First-principles data

## adsorbed HCOOH on Ru(0001) with preadsorbed CO at 9.8 per nm², surface cell area 1.02 nm²
RPBE//rev-vdW-DF2 results
remark: the same calculation in rev-vdW-DF2 missed its lab check on clean surfaces
adsorption energy (negative if bound): -0.09 eV
change in adsorption energy from the clean surface (positive if weaker): 0.10 eV

## AlCl3 on hydroxyl-covered α-Al2O3 (1-102) with μ1-OH and bridging OH densities of 4.1 and 4.1 nm⁻², respectively, molecular adsorbate, areal density 0.82 nm⁻²
ωB97M-V//r2SCAN+rVV10 results
remark: not checked against measurements; partly dissociated, with a bond stretched by over 18%; counts from the monomer, though the vapour can be largely dimers; a bond of the surface opens
adsorption energy (negative if bound): -3.50 eV

## SiH2(NMe2)2 adsorbed on α-cristobalite SiO2(101) with 4.9 single silanols per nm², molecular adsorbate, areal density 0.61 nm⁻²
HSE06-D3//r2SCAN+rVV10 results
remark: the same calculation in r2SCAN+rVV10 missed its lab check
adsorption energy (negative if bound): -1.01 eV

## SiH3(NMe2) adsorbed on bare Mo(110), coverage 0.89 per nm², intact
r2SCAN+rVV10 results
remark: this method missed its lab check; at best metastable, as a reacted form is lower in r2SCAN+rVV10
adsorption energy (negative if bound): -3.34 eV

## BF3 on the 2×1 Si(100) surface, each dimer half OH- and half H-terminated, with the OH ends all on one side of the row, molecular adsorbate, areal density 0.85 nm⁻²
ωB97M-V//r2SCAN+rVV10 results
remark: not checked against measurements
adsorption energy (negative if bound): -0.94 eV

## SiHMe3 adsorbed on hydroxylated monoclinic HfO2(-111), with 2.3 terminal OH, 2.3 bridging OH and 2.3 H2O per nm², molecular adsorbate, areal density 0.76 nm⁻²
r2SCAN+rVV10 in VASP results
remark: not checked against measurements
adsorption energy (negative if bound): -0.70 eV

## chd adsorbed on Si-terminated C54-TiSi2(111), chd: 1,3-cyclohexadiene
optB88-vdW//rev-vdW-DF2 results
remark: the same calculation in rev-vdW-DF2 missed its lab check
adsorption energy (negative if bound): -0.88 eV
formation energy (against CH4(g) and H2(g)): 5.62 eV

## HCOOH on the bare Ta-terminated θ-TaN(0001) surface, molecular adsorbate, areal density 1.12 nm⁻²
rev-vdW-DF2 results
remark: the same calculation in r2SCAN+rVV10 missed its lab check; the surface is metastable, as it has a lower form; at best metastable, as a reacted form is lower in r2SCAN+rVV10
adsorption energy (negative if bound): -2.36 eV